formula, symmetry, functional, V/N [Å^3/atom]
Ba2GdMoO6, I4/m, r2SCAN, 15.1